DFT results

We ran r²SCAN on Cs4TeSe (P4/mmm, no. 123) and found that its electron effective mass is 0.35 m_e.

When CsRbLi2BrCl3 (Cm) is calculated with PBEsol, the mean electronic relative permittivity is 2.651 and the long-wavelength refractive index (mean over directions) is 1.628.

When the Co-Ni compound Co4Ni (Immm, no. 71) ((100) in-plane biaxial strain of +2.4%) is calculated with MEAM (force field), the lowest optical phonon at the zone centre (negative if imaginary) is 121.8 cm⁻¹.

When the magnesium cadmium tin arsenide MgCdSn2As4 (I-4, no. 82) is calculated with SevenNet-l3i5 (machine-learned potential), the elastic constant C44 is 20.06 GPa, the Poisson's ratio (Hill average) is 0.343, the longitudinal speed of sound in a polycrystal is 3.802 km/s, the transverse speed of sound in a polycrystal is 1.860 km/s and the elastic Debye temperature is 202.3 K.

We ran PBEsol on the scandium bismuth oxide ScBiO3 (Cc, no. 9) ((100) in-plane biaxial strain of +3%) and found that its longest distance from Bi to its first shell of neighbours is 2.516 Å and its strain normal to the (100) plane is -1.740 %.

We ran r²SCAN on BaIrSiO6 (P312, no. 149) and found that its volume is 14 Å³/atom.

When Mo3AlCN (P-3m1, no. 164) is calculated with PET-OMAD-S (machine-learned potential) (remark: doubtful: it relaxed to a cell whose proportions differ from the given one's by over 8%), the elastic constant C44 is 123.6 GPa, the Poisson's ratio (Hill average) is 0.347, the longitudinal speed of sound in a polycrystal is 6.251 km/s, the transverse speed of sound in a polycrystal is 3.026 km/s and the elastic Debye temperature is 442.8 K.

We ran PET-OMAD-S (machine-learned potential) on beryllium peroxide (BeO2) (Pa-3, no. 205) ((001) biaxial strain, ε_∥ = +2%, ε_⊥ = 0) and found that its energy relative to the unstrained cell is 6.918 meV/atom and its mean in-plane stress, positive in tension is 8.336 GPa.

When the Mg-Zr-Ir compound Mg3ZrIr4 (Im-3m, no. 229) is calculated with HISS+SOC, the calculated band gap is 0.0 eV.

When the magnesium zinc sulfide MgZn4S5 (R-3m, no. 166) is calculated with PBEsol, the elastic constant C44 is 44.98 GPa, the Poisson's ratio (Hill average) is 0.278, the longitudinal speed of sound in a polycrystal is 5.898 km/s, the transverse speed of sound in a polycrystal is 3.270 km/s and the elastic Debye temperature is 429.3 K.

We ran r²SCAN on the sodium lutetium ruthenium hydride NaLuRuH6 (F-43m, no. 216) (under +6.75% shear between [110] and [001]) (remark: without LO-TO splitting) and found that its highest zone-center phonon is 1919 cm-1.

In experiments on unstrained AlSb (F-43m), the band gap is 1.63 eV (300 K). When cubic aluminium antimonide (under +1.5% shear between [110] and [001]) is calculated with evGW0@r2SCAN, the calculated band gap is 1.9 eV.

We ran HSEsol on InAu2Bi (Pm) (remark: doubtful: it relaxed to a cell whose proportions differ from the given one's by over 8%) and found that its calculated band gap is 0.0 eV.

When SrCaAu2Ga2 (P-3m1) is calculated with optPBE-vdW, the lowest optical phonon at the zone centre (negative if imaginary) is 56.26 cm⁻¹.

We ran LDA on the Pd-Hf compound Pd5Hf (Cmmm, no. 65) (same cell size and shape as Pd5Zn) and found that its density of states within about 0.2 eV of the Fermi level is 0.470 states/eV per atom.

We ran MACE-MPA-0 (machine-learned potential) on the titanium tantalum vanadium carbide Ti2TaVC4 (R-3m, no. 166) and found that its bulk modulus is 310 GPa.

We ran r²SCAN on Mg2CuGaSe4 (I-42m) (remark: without LO-TO splitting) and found that its highest zone-center phonon is 306 cm-1.

We ran HLE17 on the bismuth tungsten oxide Bi6WO12 (R-3, no. 148) (under +4.5% shear between [1-100] and [11-20]) and found that its calculated smallest direct gap is 2.784 eV.

We ran PBEsol on cobalt(II) metaphosphate (CoP2O6) (P-31m, no. 162) (same cell size and shape as CoAs2O6) (remark: without LO-TO splitting) and found that its highest zone-center phonon is 763 cm-1.

When lanthanum lutetium oxide (LaLuO3) (Pmn21, no. 31) is calculated with r2SCAN+D3(BJ)-ATM, the hole mass (harmonic mean over directions) is 3.345 m_e and the highest zone-centre vibration of the computed cell is 602.2 cm⁻¹.

We ran mBJ on the sodium lead iodide Na2PbI4 (Cmmm, no. 65) ((001) in-plane biaxial strain of +2.4%) and found that its calculated smallest direct gap is 3.811 eV.

When the lithium ruthenium fluoride LiRuF6 (P312, no. 149) is calculated with SevenNet-l3i5+D3(BJ) (machine-learned potential), the bulk modulus is 32 GPa.

We ran LMBJ on LiC2HO2 (P-1, no. 2) (uniaxially strained by -1.5% along [100]) and found that its calculated smallest direct gap is 4.280 eV.

We ran SOGGA on In4NSbPAs (Cm, no. 8) (uniaxially strained by +1.5% along [010]) and found that its volume is 25 Å³/atom.

When Na2Ga2OSe3 (C2, no. 5) is calculated with HISS, the electron effective mass is 0.25 m_e.

We ran RPA@r2SCAN on the potassium lithium oxide KLiO (P4/nmm, no. 129) (remark: doubtful: it includes the strain energy of another functional's geometry) and found that its formation energy is -1.6 eV/atom.

We ran r²SCAN on Cs5AgCl4 (I4/mmm) (+1.6% uniaxial strain along [001]) (remark: without LO-TO splitting) and found that its highest zone-center phonon is 127 cm-1.

We ran DD-r2SCANH on GaAlInB2N5 (Cm, no. 8) ((001) in-plane biaxial strain of -2.4%) and found that its calculated band gap is 3.7 eV.

When the Mo-Ni compound MoNi3 (P63/mmc, no. 194) is calculated with r2SCAN+rVV10, the formation energy is 0.0 eV/atom.

When Hf4Ti4BiAsSb2 (Amm2, no. 38) is calculated with HSE03, the density of states within about 0.4 eV of the Fermi level is 0.508 states/eV per atom.

We ran PET-OMat-S (machine-learned potential) on the gallium aluminum phosphide Ga3Al2P5 (Imm2, no. 44) and found that its mean lattice thermal conductivity at 300 K is 35.54 W/(m K) and its mean lattice thermal conductivity at 300 K with a single isotope of each element is 36.40 W/(m K).

When Be2CuInTe4 (I-42m) is calculated with r²SCAN, the volume is 26 Å³/atom.